* ScAgSe₂ (No. 19): GW (G0W0@r2SCAN) calculated bandgap 1.91 eV
* gamma-lead tetragermanate: MACE-MPA-0 (machine-learned potential) ΔE_f -1.75 eV/atom
* NbRu₅CoAl₅ (No. 119), under 6 GPa: DFT-r2SCAN electronic density of states near the Fermi level (within about 0.4 eV) 0.510 states/eV per atom
* FeMn3Ni3 (R3m), on the lattice of FePt3Ni3: DFT-r2SCAN electronic density of states near the Fermi level (within about 0.2 eV) 0.866 states/eV per atom, spin polarisation of the electronic states near the Fermi level -56.89 %, maximum local spin moment 3.600 μB
* InZnVF₆ (No. 149), FM state: DFT-HSE06 maximum local spin moment 1.906 μB
* TaTi4S7Se3 (P3m1), on the lattice of TaSn4S7Se3: rev-vdW-DF2 calculated bandgap 0.00 eV
* C₆H₁₇BiN₂O₅ (No. 2): r2SCAN+D3(BJ) calculated bandgap 1.58 eV
* Hf₂CAs (No. 194), -2% isotropic strain within the (0001) plane: DFT-PBEsol electronic density of states near the Fermi level (within about 0.2 eV) 0.588 states/eV per atom, strain energy per atom 10.58 meV atom⁻¹, average in-plane stress (tensile positive) -4.587 GPa